Calculated properties

When a C atom (in C4H12N2Si; bonded to 3 H and N; one of 4 alike) of the adsorbed product of the step N-SiH(NMe2)2* + H → N-Si(NMe2)2* + H2 (earlier: SiH(NMe2)3 binds at N-H and loses NMe2 as HNMe2) on β-Si3N4 (0001) with surface densities of 6.0 nm⁻² for NH2 and 6.0 nm⁻² for NH (coverage 0.67 per nm²) is calculated with r²SCAN+rVV10 (remark: the product may have lower forms), the smallest bond length d(C–H) is 1.09 angstrom, the maximum bond distance r_max(C–H) is 1.10 angstrom, the bond length d(C-N) is 1.45 angstrom and the height above the topmost non-hydrogen atom of the adsorbate-free surface is 2.5 angstrom.

We ran r²SCAN+rVV10 on a C atom (bonded to 3 H and N; C-N 1.47 Å; one of 3 alike) of intact adsorbed HfCp(NMe2)3 on Si(100)-(2×1) with the dangling bond of every dimer atom saturated by one F (coverage 0.85 per nm²) (remark: partly dissociated, with a bond stretched by over 18%; at best metastable, as a reacted form is lower) and found that its smallest bond length d(C–H) is 1.09 angstrom, its maximum bond distance r_max(C–H) is 1.10 angstrom and its height above the topmost non-hydrogen atom of the adsorbate-free surface is 0.2 angstrom.

We ran r²SCAN+rVV10 on a C atom (in C2H5; bonded to 3 H and C; one of 2 alike) of the adsorbed product of the step ZnEt* → Zn* + Et* (earlier: ZnEt2 dissociates at its bond to Et) on bare Cu(111) (coverage 1.14 per nm²) (remark: the product may have lower forms) and found that its smallest bond length d(C–H) is 1.09 angstrom, its maximum bond distance r_max(C–H) is 1.10 angstrom, its C–C bond length is 1.53 angstrom and its height above the topmost non-hydrogen atom of the adsorbate-free surface is 2.7 angstrom.

When a C atom (bonded to 3 H and N; one of 4 alike) of intact adsorbed Zr(NEtMe)4 on Ru(0001) (clean surface) (coverage 0.63 per nm²) is calculated with r²SCAN+rVV10, the smallest bond length d(C–H) is 1.09 angstrom, the maximum bond distance r_max(C–H) is 1.12 angstrom, the bond length d(C-N) is 1.46 angstrom and the height above the topmost non-hydrogen atom of the adsorbate-free surface is 2.7 angstrom.

When a C atom (in a molecule with no bond to the surface; bonded to 3 H and N; one of 4 alike) of intact adsorbed tetramethylethylenediamine on α-cristobalite SiO2(101) slab with single (Q3) silanols at a coverage of 4.9 nm⁻² (coverage 0.61 per nm²) is calculated with r²SCAN+rVV10, the smallest bond length d(C–H) is 1.09 angstrom, the maximum bond distance r_max(C–H) is 1.10 angstrom, the bond length d(C-N) is 1.46 angstrom and the height above the topmost non-hydrogen atom of the adsorbate-free surface is 1.7 angstrom.

We ran r²SCAN+rVV10 on a C atom (in C2H5O; bonded to 2 H, O and C) of reacted Si(OEt)4 (split into C6H15O3Si (on Hf and O) and C2H5O (on Hf)) on F-terminated monoclinic HfO2(001) (7.6 bridging F/nm²) (coverage 0.95 per nm²) (remark: one of several forms of this termination; the surface is metastable, as it has a lower form; other products may be lower) and found that its smallest bond length d(C–H) is 1.09 angstrom, its maximum bond distance r_max(C–H) is 1.10 angstrom, its bond length d(C-O) is 1.41 angstrom, its C–C bond length is 1.52 angstrom and its height above the topmost non-hydrogen atom of the adsorbate-free surface is 1.9 angstrom.

We ran r²SCAN+rVV10 on a C atom (in C6H17HfN2O; bonded to 2 H, N and C; one of 2 alike) of the adsorbed product of the step O-Hf(NEtMe)3* + H2O → O-Hf(NEtMe)2(OH)* + HNEtMe (earlier: Hf(NEtMe)4 binds at O-H and loses NEtMe as HNEtMe) on surface-hydroxylated m-ZrO2(001) (7.5 OH_br/nm²) (coverage 0.93 per nm²) (remark: the product may have lower forms) and found that its smallest bond length d(C–H) is 1.09 angstrom, its maximum bond distance r_max(C–H) is 1.10 angstrom, its bond length d(C-N) is 1.46 angstrom, its C–C bond length is 1.53 angstrom and its height above the topmost non-hydrogen atom of the adsorbate-free surface is 2.7 angstrom.

When a C atom (in CH3AlCl2; bonded to 3 H and Al, and to Ti of the surface) of reacted AlMeCl2 (inserted into a surface bond) on clean (001)-oriented C54 TiSi2 surface (coverage 0.64 per nm²) is calculated with r²SCAN+rVV10 (remark: the thin slab distorts; the surface is metastable, as it has a lower form; other products may be lower), the smallest bond length d(C–H) is 1.09 angstrom, the maximum bond distance r_max(C–H) is 1.11 angstrom, the bond length d(C-Al) is 2.07 angstrom, the interatomic distance of the C-Ti bond (adsorbate to substrate) is 2.39 angstrom and the height above the topmost non-hydrogen atom of the adsorbate-free surface is 2.3 angstrom.

When a C atom (bonded to 3 H and Ga; one of 3 alike) of intact adsorbed GaMe3 on AlN(10-10), with one OH on each top Al and one H on each top N (coverage 1.08 per nm²) is calculated with r²SCAN+rVV10 (remark: the surface is metastable, as it has a lower form), the smallest bond length d(C–H) is 1.09 angstrom, the maximum bond distance r_max(C–H) is 1.10 angstrom, the bond length d(C-Ga) is 1.99 angstrom and the height above the topmost non-hydrogen atom of the adsorbate-free surface is 1.9 angstrom.

We ran r²SCAN+rVV10 on a C atom (bonded to 3 H and N; one of 8 alike) of intact adsorbed Zr(NMe2)4 on bare Al(111) (coverage 0.91 per nm²) and found that its smallest bond length d(C–H) is 1.09 angstrom, its maximum bond distance r_max(C–H) is 1.10 angstrom, its bond length d(C-N) is 1.47 angstrom and its height above the topmost non-hydrogen atom of the adsorbate-free surface is 3.2 angstrom.

When a C atom (bonded to 2 H, N and C; one of 4 alike) of intact adsorbed SiH2(NEt2)2 on bare MgO(100) surface (coverage 0.57 per nm²) is calculated with r²SCAN+rVV10, the smallest bond length d(C–H) is 1.09 angstrom, the maximum bond distance r_max(C–H) is 1.10 angstrom, the bond length d(C-N) is 1.47 angstrom, the C–C bond length is 1.52 angstrom and the height above the topmost non-hydrogen atom of the adsorbate-free surface is 3.0 angstrom.

We ran r²SCAN+rVV10 on a C atom (in C8H24HfN4; bonded to 3 H and N; C-N 1.45 Å; one of 6 alike) of reacted Hf(NMe2)4 (turned into C8H24ClHfN4 (with Cl from the slab, on Ge)) on Ge(100)-(2×1) with the dangling bond of every dimer atom saturated by one Cl (coverage 0.78 per nm²) (remark: other products may be lower) and found that its smallest bond length d(C–H) is 1.09 angstrom, its maximum bond distance r_max(C–H) is 1.10 angstrom and its height above the topmost non-hydrogen atom of the adsorbate-free surface is 3.5 angstrom.